Computed values

When NaTa2O6 (space group Fd-3m) is calculated with MACE-MPA-0 (machine-learned potential), the atomic volume is 16.7 Å³ per atom.

We ran AIREBO (force field) on the neutral point defect V(C) (site 2 of 2) in carbon (C) (space group C2/m) (36-atom host supercell, chemical potentials taken from the elemental phases) (remark: doubtful: it includes the strain energy of another functional's geometry) and found that its defect formation energy is 7.72 eV.

When the neutral point defect O(i) in SnSi3C4 (space group R3m) (32-atom supercell) is calculated with PBE, the greatest distance moved by any host atom is 0.395 Å.

We ran PBE on the (100) surface of FeCoNi (space group Imm2) (5.0 Å film) and found that its workfunction is 4.28 eV.